First-principles data

## Hf15Y16GeO56 (No. 166)
r2SCAN results
theoretical band gap: 3.80 eV

## SnMgAg2S4 (No. 7)
G0W0 with spin-orbit coupling results
theoretical band gap: 2.27 eV

## TaMnCa2O6 (No. 11)
HSE06 results
theoretical band gap: 2.58 eV

## MoVLiO6 (No. 8)
HSE06 results
theoretical band gap: 4.40 eV

## Be7Cd24HgO32 (No. 8)
HSE06 results
theoretical band gap: 1.65 eV

## Y16Bi15CuO48 (P1)
HSE06 results
theoretical band gap: 1.66 eV

## Sb7(PF6)F34 (P-1)
HSE06 results
theoretical band gap: 5.89 eV

## Sr5Ag2O8 (I4/mmm)
HSE06 results
theoretical band gap: 2.31 eV

## orthorhombic perovskite cesium strontium chloride, start: r²SCAN
GW (G₀W₀@r2SCAN) results
theoretical band gap: 8.58 eV

## Bi2Pb4S7 (No. 166)
r2SCAN+rVV10 results
theoretical band gap: 0.81 eV

## Sn3Cu3Zr3H2 (No. 189)
r2SCAN results
theoretical band gap: 0.00 eV

## Pd7Au4Hg (P-1)
r2SCAN results
theoretical band gap: 0.00 eV

## Cd7Si8As5P12 (No. 1), treated as non-magnetic
r2SCANh results
theoretical band gap: 0.00 eV

## SnHg7Mg8O16 (No. 12), start: HSE06
GW (G₀W₀@HSE06) results
theoretical band gap: 1.07 eV

## Ag2BaO2 (No. 141)
HSE06 results
theoretical band gap: 3.09 eV

## Al3Tl5Se8 (No. 111)
HSE06 results
theoretical band gap: 1.07 eV